Simulation summary

interstitial H near the interface of Al2O3 on As-terminated In0.5Ga0.5As(001), As-terminated lower (001) surface of In$_{0.5}$Ga$_{0.5}$As adjoining Al$_{2}$O$_{3}$ (interface 2), 1.6 Å into In$_{0.5}$Ga$_{0.5}$As, attached to 1 As when the charge is +1 and 1 As when it is -1
functional: HISS
remark: one site in one model; a metastable level in HSE06; the same calculation in HSE06 missed its lab check
ε(+1/0) − E$_{VBM}$, In$_{0.5}$Ga$_{0.5}$As: 0.75 eV